Simulation summary

When GaAl2P3 in Cc is calculated with r2SCAN+rVV10, the volume is 20.3 Å³/atom.

We ran HSE06 on BaAgSeF in P4/nmm and found that its theoretical band gap is 2.33 eV.

We ran r2SCAN on a MoAlGe(0001) slab in P3_212 and found that its surface energy is 2.04 J/m2.

When the Na_i defect in Mg2GaSbN4 in Pmn2_1 is calculated with a hydrogen-like model (on r2SCAN's band mass) (remark: a hydrogen-like estimate), the defect's donor level, below the conduction-band bottom is 0.03 eV and the defect's deepest level, from the nearer band edge is 0.03 eV.

We ran r2SCAN+rVV10 on TbRhCd2 in Cmcm and found that its bulk modulus is 93 GPa.

When a Ga4SnSb2Te(110) slab in I-4 is calculated with r2SCAN+rVV10, the surface energy is 0.69 J/m2.

When BaSm2O4 in Pnma is calculated with HSE06 (remark: 4f levels left out), the theoretical band gap is 4.63 eV.

We ran HSE06 on K3AuI6 in P21/c and found that its theoretical band gap is 1.48 eV.

We ran PBE0 on KSbClF3 in Pbca and found that its theoretical band gap is 6.50 eV.

When Cr8O21 in P-1 is calculated with r2SCAN, the energy of a vacancy of O in a face is 1.12 eV.

We ran HSE06 on SrLaFeSnO6 in Pc and found that its theoretical least direct gap is 3.82 eV, its density is 6.49 g/cm³ and its energy above competing phases is 23 meV/atom.

We ran r2SCAN on the (10-10) surface of SrPd2Ga3 in P6/mmm and found that its adsorption energy of whole H2S in r2SCAN is -0.58 eV.